DFT results

With r²SCAN, we obtain for C2KO6Sc in R-3 a lowest Γ-point phonon frequency excluding acoustic modes (imaginary reported as negative) of 108.5 cm⁻¹, an orientationally averaged electronic relative permittivity εr,∞ of 2.764, a directionally averaged long-wavelength refractive index of 1.663 and a birefringence n∥ − n⊥ relative to the optic axis of -0.257.
With PET-OMAD-S (machine-learned potential), we obtain for In2Al3N3P2 in R3m (on the lattice of Ga2Al3N3P2) a lowest Γ-point phonon frequency excluding acoustic modes (imaginary reported as negative) of -30.00 cm⁻¹.
With PBEsol, we obtain for Hg2Pd3 in C2/m a lowest Γ-point phonon frequency excluding acoustic modes (imaginary reported as negative) of 88.72 cm⁻¹.
With MACE-MPA-0 (machine-learned potential), we obtain for Na2S2Se2SiZn in C2 a lowest Γ-point phonon frequency excluding acoustic modes (imaginary reported as negative) of 63.95 cm⁻¹.
With PBEsol, we obtain for calcium ferrite-type strontium indate ((010)-plane biaxial strain: -2%) a lowest Γ-point phonon frequency excluding acoustic modes (imaginary reported as negative) of 72.11 cm⁻¹, an orientationally averaged electronic relative permittivity εr,∞ of 4.662 and a directionally averaged long-wavelength refractive index of 2.159.
With PET-MAD-S 1.6+D3(BJ) (machine-learned potential), we obtain for Cl3HHg in P-1 (under an applied pressure of 1.5 GPa) a lowest Γ-point phonon frequency excluding acoustic modes (imaginary reported as negative) of 25.96 cm⁻¹.
With r²SCAN, we obtain for HfP2Ru2 in I4/mmm a lowest Γ-point phonon frequency excluding acoustic modes (imaginary reported as negative) of 76.52 cm⁻¹.
With r²SCAN, we obtain for BrCl2Na in R-3m (remark: doubtful: it relaxed to a cell whose proportions differ from the given one's by over 8%) a lowest Γ-point phonon frequency excluding acoustic modes (imaginary reported as negative) of -76.60 cm⁻¹, an orientationally averaged electronic relative permittivity εr,∞ of 3.319, a directionally averaged long-wavelength refractive index of 1.822 and a birefringence n∥ − n⊥ relative to the optic axis of 0.661.
Calculations on C4Cr2SiTi in P3m1 with PBEsol yield a lowest Γ-point phonon frequency excluding acoustic modes (imaginary reported as negative) of 124.2 cm⁻¹.
Calculations on Hf2SnNbO8 in Cmm2 with PET-OMat-S (machine-learned potential) yield a lowest Γ-point phonon frequency excluding acoustic modes (imaginary reported as negative) of 98.52 cm⁻¹.
Calculations on BaMo2O8Sr in Pm ((100)-plane biaxial strain: -0.8%) with r²SCAN yield a lowest Γ-point phonon frequency excluding acoustic modes (imaginary reported as negative) of 46.01 cm⁻¹.
Calculations on CaLa2Zn in P4/mmm with PBEsol yield a lowest Γ-point phonon frequency excluding acoustic modes (imaginary reported as negative) of 74.90 cm⁻¹, a basal-plane resistivity due to electron-phonon scattering at room temperature of 78.72 μΩ-cm, a phonon-limited electrical resistivity ρc at room temperature of 68.58 μΩ-cm, an electron-phonon mass enhancement parameter λ of 0.580 and an electronic mean free path at room temperature of 2.765 nm.
Calculations on AlNbNiRu in I-4m2 (under an applied pressure of 6 GPa) with r²SCAN yield a lowest Γ-point phonon frequency excluding acoustic modes (imaginary reported as negative) of 159.3 cm⁻¹.
Calculations on RbZnBiF6 in P312 with PBEsol yield a lowest Γ-point phonon frequency excluding acoustic modes (imaginary reported as negative) of -43.52 cm⁻¹, an orientationally averaged electronic relative permittivity εr,∞ of 2.312, a directionally averaged long-wavelength refractive index of 1.521 and a birefringence n∥ − n⊥ relative to the optic axis of -0.119.
Calculations on InMnSn in P4/nmm with HSE06 yield a lowest Γ-point phonon frequency excluding acoustic modes (imaginary reported as negative) of 54.76 cm⁻¹.
Calculations on MoO4Sn in P213 ((001)-plane biaxial strain: +3%) with r²SCAN yield a lowest Γ-point phonon frequency excluding acoustic modes (imaginary reported as negative) of 40.20 cm⁻¹, an orientationally averaged electronic relative permittivity εr,∞ of 4.130 and a directionally averaged long-wavelength refractive index of 2.032.
Calculations on Li2AlCoO4 in P2/m with PBEsol yield a lowest Γ-point phonon frequency excluding acoustic modes (imaginary reported as negative) of 238.5 cm⁻¹.
With LDA, we obtain for O6Pb3Sn in R-3 (under an applied pressure of 3 GPa) a lowest Γ-point phonon frequency excluding acoustic modes (imaginary reported as negative) of 67.66 cm⁻¹.
With SevenNet-l3i5+D3(BJ) (machine-learned potential), we obtain for F4Na2OSTe in Cm a lowest Γ-point phonon frequency excluding acoustic modes (imaginary reported as negative) of 55.46 cm⁻¹.
Calculations on AlCo2Si2 in P-3m1 ((10-10)-plane biaxial strain: +0.75%) with PET-OMat-S (machine-learned potential) yield a lowest Γ-point phonon frequency excluding acoustic modes (imaginary reported as negative) of 192.7 cm⁻¹.
With PET-OMAD-S (machine-learned potential), we obtain for Hg4Se2Te3Zn in Imm2 (+1.5% shear deformation between [001] and [010]) a lowest Γ-point phonon frequency excluding acoustic modes (imaginary reported as negative) of 10.85 cm⁻¹.
With HSE06, we obtain for AuCu2InSn8 in I4/mmm a lowest Γ-point phonon frequency excluding acoustic modes (imaginary reported as negative) of 33.97 cm⁻¹.
Calculations on ZrSi2-type hafnium disilicide with SG4 yield a lowest Γ-point phonon frequency excluding acoustic modes (imaginary reported as negative) of 116.6 cm⁻¹.
With PET-MAD-S 1.6 (machine-learned potential), we obtain for GaRh2V in P4/mmm a lowest Γ-point phonon frequency excluding acoustic modes (imaginary reported as negative) of 98.29 cm⁻¹.